First-principles data

- PbSrPBr [R3m]: HSE calculated band gap 1.97 eV
- tetragonal Mn2Au3 [I4/mmm, no. 139]: LDA density of states N(E) averaged over approximately E_F ± 0.2 eV 0.503 states/eV per atom, degree of spin polarisation around E_F -34.96 %, highest spin magnetic moment among all atomic sites 3.570 Bohr magnetons
- trigonal RuCo6Ag3 [P3m1, no. 156], +1.2% [1-100] uniaxial strain: r²SCAN net magnetization 1.07 μB per atom
- ScIn3C3 [P63/mmc]: r²SCAN enthalpy of formation 0.39 eV atom⁻¹
- orthorhombic PbAg2GeO4 [I222, no. 23]: HSE calculated E_g^dir 2.433 eV, median photon energy hν for optical transitions 6.720 eV
- trigonal V6AlSn [P3, no. 143]: GGA-PBEsol density of states N(E) averaged over approximately E_F ± 0.4 eV 1.298 states/eV per atom, max. Γ phonon freq. (computed cell) 378.7 cm⁻¹, ΔE relative to the Pm-3 configuration -16.96 meV/atom
- monoclinic Bi4SnTe4 [C2/m, no. 12]: r²SCAN volume per atom 35.7 Å³ per atom
- orthorhombic InB6N4As3 [Imm2, no. 44], (010) biaxial strain, ε = -1.6%: MS1 density of states N(E) averaged over approximately E_F ± 0.4 eV 0.054 states/eV per atom